| compound | method | remark | result | measured |
|---|---|---|---|---|
| NiSi (001)/PbS (110) | r2SCAN+rVV10 | this method failed a lab check: work of separation | work of separation 1.42 J/m² | - |
| ZrB₂ (112̄0)/LaInO₃ (110) | r2SCAN+rVV10 | this method failed a lab check: work of separation | work of separation 2.76 J/m² | - |
| Re (0001) deposited on MoN (101̄0) | r2SCAN+rVV10 | - | work of separation 3.77 J/m²; work of adhesion (at most twice the metal's surface energy) 3.77 J/m²; contact angle 80 degrees; spacing 1.63 Å | - |
| Cu(111) on ZrO2(110) (polar orthorhombic hafnia structure) | r2SCAN+rVV10 | this method failed a lab check: a work of adhesion's change between two substrates | work of separation 1.31 J/m²; work of adhesion (at most twice the metal's surface energy) 1.31 J/m²; contact angle 107 degrees | Cu on ZrO2: work of adhesion = 0.65 J/m² (liquid metal) |
| Rh (111)/MgCu₂ (111) | r2SCAN+rVV10 | - | work of separation 3.82 J/m²; shortest distance across 2.40 Å; contact potential 0.68 eV | - |
| YB₁₂ (110)/PbSe (110) | r2SCAN+rVV10 | this method failed a lab check: work of separation | work of separation 1.54 J/m² | - |
| LuPd (110)/CaCrO₄ (110) | r2SCAN+rVV10 | this method failed a lab check: work of separation | work of separation 2.27 J/m² | - |
| V₂O₅ (001)/ScVO₄ (100) | r2SCAN+rVV10 | - | work of separation 0.47 J/m²; shortest distance across 2.39 Å; interface dipole -0.73 eV | - |